Calculations on MnFe5CoGe (P2/m, no. 10) (+3% biaxial strain in the (100) plane) with BEEF-vdW yield a magnetic moment of 2.0 μB/atom. With hybrid DFT (HSE06), we obtain for Ba2PrRuO6 (P4/mmm, no. 123) a magnetic moment of 0.3 μB/atom. With OFR2, we obtain for Mg5CuNi2O8 (P4/mmm, no. 123) a magnetic moment of 0.2 μB/atom. Calculations on MnS2 (P63mc) (spins up-up-down-down) with rev-vdW-DF2 yield a magnetic moment of 0.0 μB/atom. Calculations on Mn2Cr3AlS8 (R-3m, no. 166) with hybrid DFT (HSE06) yield a magnetic moment of 0.1 μB/atom. Calculations on AuCo2Sn2 (Pmma, no. 51) with TM yield a magnetic moment of 0.2 μB/atom. With hybrid DFT (HSE06), we obtain for ScCr2Ge2 (I4/mmm) (-1.5% biaxial strain in the (001) plane, other dimensions held) a magnetic moment of 0.0 μB/atom. Calculations on CuV3O8 (C2/m, no. 12) (+0.5% biaxial strain in the (010) plane) with r²SCAN+D3(BJ) (remark: doubtful: the result may have an error that comes from the set-up or the analysis) yield a magnetic moment of 0.2 μB/atom. With MS-B86bl, we obtain for FeIr2Co (Pmmn, no. 59) (+2% biaxial strain in the (001) plane) a magnetic moment of 0.9 μB/atom. With DFT-PBEsol, we obtain for Cd3MnS3Se (Amm2, no. 38) (+1% biaxial strain in the (001) plane) a magnetic moment of 0.6 μB/atom. With hybrid DFT (HSE06), we obtain for NaMnPO5 (P-1, no. 2) (+3% shear strain between [001] and [010]) a magnetic moment of 0.0 μB/atom. Calculations on BaMn2As2O (P4/mmm) (spins parallel) with DFT-PBEsol yield a magnetic moment of 1.1 μB/atom. With DFT (LDA), we obtain for MnPt2Co (I4/mmm, no. 139) (remark: not the ground state) a magnetic moment of 1.2 μB/atom. With v2-sregTM, we obtain for Y2PdMn3Ga4 (P-4m2) a magnetic moment of 1.0 μB/atom. Calculations on UOsGa5 (P4/mmm, no. 123) with DFT-PBEsol yield a magnetic moment of 0.0 μB/atom. With EV93, we obtain for Ba2OsAs2 (I4/mmm) a magnetic moment of 0.1 μB/atom. With TM, we obtain for MgFePdPt (Pmma, no. 51) (Pmma order with 75% unlike pairs) a magnetic moment of 0.9 μB/atom. Calculations on CrPt5 (Pm, no. 6) with MS-PBEl yield a magnetic moment of 0.0 μB/atom. Calculations on MnNi5Cu6 (Immm, no. 71) (at 6 GPa) with DFT (r2SCAN) yield a magnetic moment of 0.5 μB/atom. Calculations on FePt2Ga (I4/mmm, no. 139) (+2% uniaxial strain along [001]) with OFR2 yield a magnetic moment of 0.8 μB/atom. Calculations on TiV3O8 (Pm, no. 6) (+3.6% shear strain between [100] and [010]) with HSEsol yield a magnetic moment of 0.2 μB/atom. Calculations on PtCo3Al4 (Im-3m, no. 229) with WC yield a magnetic moment of 0.2 μB/atom. With hybrid DFT (HSE06), we obtain for LiCrS2 (C2/m, no. 12) a magnetic moment of 0.0 μB/atom. Calculations on Co3Pd4Ni (Pmm2, no. 25) (-0.5% uniaxial strain along [010]) with DFT-PBEsol yield a magnetic moment of 1.0 μB/atom. Calculations on Co2AgNi5 (P2, no. 3) with BLYP yield a magnetic moment of 0.8 μB/atom. Calculations on Na3Mn2BiO6 (C2/m, no. 12) with PBEsol+U yield a magnetic moment of 0.0 μB/atom. With DFT-PBEsol, we obtain for BaCrF6 (Fm-3m, no. 225) (spins 120° spiral) a magnetic moment of 0.0 μB/atom. With rev-vdW-DF2+U, we obtain for C10H24Cu2N4O8 (P-1, no. 2) (at 0.5 GPa) (remark: not the ground state) a magnetic moment of 0.0 μB/atom. Calculations on Pt2Pd3Ni3 (Pmmm, no. 47) (on the lattice of Fe2Pd3Ni3) with DFT-PBEsol yield a magnetic moment of 0.4 μB/atom. With DFT (r2SCAN), we obtain for BaEu4Y4 (I4/mmm, no. 139) a magnetic moment of 3.6 μB/atom. Calculations on WV3O8 (Cmmm) (+2% biaxial strain in the (001) plane, other dimensions held) with DFT-PBEsol yield a magnetic moment of 0.4 μB/atom. With optB88-vdW, we obtain for TiMnTe4 (C2/m, no. 12) (at 6 GPa) a magnetic moment of 0.5 μB/atom.